Calculated properties

DFT-r2SCAN run on Sr2NpO5(OH) [P1] finished: effective hole mass along a direction tilted 21° from the normal to the a–b plane = 4.1 m₀, effective mass of holes at an angle of 10° to [110] = 9.3 m₀, effective mass of holes at an angle of 24° to [1−10] = 13 m₀
r2SCAN+rVV10 run on Na3Sm2SbTe6 [C2/m] finished: hole effective mass at 9 degrees from the crystallographic a direction = 0.65 m₀, mh* along b = 1.0 m₀, effective hole mass along a direction tilted 9° from the normal to the a–b plane = 2.9 m₀
DFT-r2SCAN run on RbNbB2O6 [Pmn2_1] finished: hole eff. mass (c direction) = 2.0 m₀, mh* along b = 2.1 m₀, hole mass along the a-axis = 3.2 m₀
r2SCAN+rVV10 run on CsHfS3 [C2/c] finished: mh* (⊥ ab plane) = 4.2 m₀, hole mass along the a-axis = 23 m₀, mh* along b = 33 m₀
DFT-r2SCAN run on K3CdH5 [I4/mcm] finished: ab-plane hole mass = 6.8 m₀, hole eff. mass (c direction) = 2.1 m₀
DFT-r2SCAN run on Cs3Tl2PuO6 [C2/m] finished: effective mass of holes at an angle of 7° to [10−1] = 1.3 m₀, mh* along b = 4.7 m₀, effective mass of holes at an angle of 9° to [101] = 4.9 m₀
DFT-r2SCAN run on SrCuN [Pnma] finished: mh* along b = 1.8 m₀, hole mass along the a-axis = 2.5 m₀, hole eff. mass (c direction) = 5.9 m₀
r2SCAN+rVV10 run on C18H4Cl4N4S4 [P-1] finished: effective mass of holes at an angle of 9° to [011] = 0.47 m₀, m* of holes at 22° from the normal to (100) = 3.2 m₀, effective mass of holes at an angle of 25° to [1−10] = 7.4 m₀